Simulation summary

As1 Hf6 Sb2 (P-62m, #189), (10-10) face, 19.4 Å film / HSE06 / workfunction 4.0 eV
Mo1 Ti5 (P-1, #2), (110) face, 7.9 Å film / HSE06 / density of states within about 0.2 eV of the Fermi energy 0.851 states/eV per atom
As3 Bi1 La4 O4 Ti2 Zn2 (Fmm2, #42) / HSE06 (remark: doubtful: it includes the strain energy of another functional's geometry) / energy relative to the composition-weighted average of La2TiZnAs2O2 and La2TiZnBi2O2 in their P-4m2 forms 7.381 meV atom⁻¹
Ti2CoCu (Fm-3m), (110) surface, 6.3 Å film / vdW-DF3-opt2 / density of states within about 0.2 eV of the Fermi energy 1.110 states/eV per atom
Ir1 Rh1 Y2 (Fm-3m, #225), Pd on the Ir site (Pd_{Ir}), 1 in 8 / r2SCAN / density of states within about 0.4 eV of the Fermi energy 0.399 states/eV per atom
MgRuO4 (P21/c), (001) surface, 5.0 Å film / r2SCAN / mean nearest-neighbor separation 1.828 angstrom / slab thickness between the outermost nuclei 4.323 angstrom / shortest nearest-neighbor distance 1.739 angstrom
TiAu3Zn2 (P4/mmm), (110) surface, 10.8 Å film / LDA / density of states within about 0.2 eV of the Fermi energy 0.665 states/eV per atom / largest on-site spin moment 0.811 μ_B
Co5 Mn3 Ni2 (P4/mmm, #123), Ir on the Co site (Ir_{Co}) (site 3 of 3), 10% Ir / optB88-vdW (remark: not the ground state) / density of states within about 0.4 eV of the Fermi energy 1.451 states/eV per atom / spin polarization around the Fermi energy -3.21 % / total spin moment m_s of the cell 17.14 μ_B / largest on-site spin moment 1.688 μ_B
Mg1 Sc2 Y1 Zn4 (R-3m, #166), (10-10) face, 4.1 Å film / HSE06 / calculated energy band gap 0.0 eV
Na1 O1 (Immm, #71), (010) face, 12.1 Å film / MACE-MPA-0 (machine-learned potential) / specific surface energy 0.4 J/m²
Ba1 Ca1 Pb1 (P4/nmm, #129) / PBEsol / single-crystal elastic constant C44 12.51 GPa / Poisson's ratio ν_H in the Hill approximation 0.260 / aggregate compressional wave velocity V_P 2.911 km/s / transverse elastic wave velocity in the polycrystal 1.659 km/s / Debye temperature (elastic) 162.9 K
Cu1 Ge1 Sc1 (P31m, #157), Al on the Ge site (Al_{Ge}) (next to 3 Cu and 6 Sc), 1 in 9 / r²SCAN+SOC (remark: doubtful: it includes the strain energy of another functional's geometry) / substitutional energy 1.4 eV
Cu1 Sb2 U1 (P4/nmm, #129), (100) face, 6.4 Å film / PBEsol / density of states within about 0.2 eV of the Fermi energy 2.014 states/eV per atom / spin polarization around the Fermi energy 83.55 % / largest on-site spin moment 2.188 μ_B
La2 Pd4 Sb3 Sc1 (P-4m2, #115), Ag on the Pd site (Ag_{Pd}) (site 2 of 3), 25% Ag / vdW-DF-cx / density of states within about 0.4 eV of the Fermi energy 0.481 states/eV per atom
Ir5 Nb4 V1 (P4/mmm, #123), (101) face, 11.2 Å film / HSE06 / density of states within about 0.2 eV of the Fermi energy 0.572 states/eV per atom
Se3 Sr1 Zr1 (Pnma, #62), (010) face, 3.9 Å film / N12 / VBM depth below vacuum 5.8 eV
LaCu2Zn2 (I4/mmm), neutral Cu interstitial, 25-atom cell / r2SCAN / maximum host-atom displacement 0.858 angstrom
Al2 Cu1 Ir1 (Cmme, #67) / MVS / density of states within about 0.4 eV of the Fermi energy 0.077 states/eV per atom
Pt5S4Se3Te3 (P3m1), neutral Te interstitial, 45-atom cell, from the pure elements / r2SCAN (remark: doubtful: it includes the strain energy of another functional's geometry) / ΔE_f 2.5 eV
P4 Ru6 Y1 (P-6m2, #187), neutral P-site vacancy (V_{P}) (9-fold site), 33-atom cell / r2SCAN / density of states within about 0.4 eV of the Fermi energy 0.667 states/eV per atom
Co1 Ni1 Ru1 (I4mm, #107), (100) face, 10.2 Å film / PBEsol (remark: doubtful) / net spin moment 0.6 μB/atom
Y2Ni2Al (Immm) / r2SCAN / atomic volume 19 A^3/atom
Ca1 Ir1 O4 (P2_1/c, #14), Pt on the Ir site (Pt_{Ir}), 1 in 4 / HSE06 / density of states within about 0.4 eV of the Fermi energy 0.122 states/eV per atom / spin polarization around the Fermi energy 79.01 % / total spin moment m_s of the cell 3 μ_B / largest on-site spin moment 1.163 μ_B
Ir1 Y5 Zn4 (P4/mmm, #123), (110) face, 7.4 Å film / HSE12 / calculated energy band gap 0.0 eV
rhombohedral As2Te3, Lu on the Te site (Lu_{Te}) (3-fold site), 1 in 21 / r²SCAN+D3(BJ) (remark: doubtful) / lattice constant c 29.69 angstrom
Bi1 In2 Sb1 (I-42d, #122), neutral Bi-site vacancy (V_{Bi}), 32-atom cell, from the pure elements / PET-OMat-S (machine-learned potential) / ΔE_f 1.8 eV
9R Li, (0001) face, 14.9 Å film / r²SCAN+D4 (remark: doubtful: it includes the strain energy of another functional's geometry) / specific surface energy 0.6 J/m²
Al2 Ca4 N1 (I4_1/amd, #141), (110) face, 5.1 Å film / PBEsol / workfunction 2.5 eV
NbFeS5 (P21/m), sheet, 1 layer / HSE06 / calculated energy band gap 0.0 eV
Mg1 Te4 Y2 (I4_1/amd, #141), Bi on the Mg site (Bi_{Mg}), 1 in 4 / HSE06 / calculated widest band gap in the vicinity of the Fermi level 1.041 eV / calculated ε(lowest unoccupied) − ε(highest occupied) 0.000 eV
Cu1 Pt6 Zr1 (P4/mmm, #123) / r2SCAN / density of states within about 0.4 eV of the Fermi energy 0.747 states/eV per atom
Cd1 O2 Zn1 (Cm, #8), Ga on the Cd site (Ga_{Cd}) (site 4 of 4), 1 in 8 / PBEsol / cell parameter a 22.82 angstrom / lattice constant b 3.374 angstrom / lattice constant c 5.849 angstrom / average distance from the dopant site to its 4 nearest neighbors 1.893 angstrom / relative variation of the volume per atom -1.455 %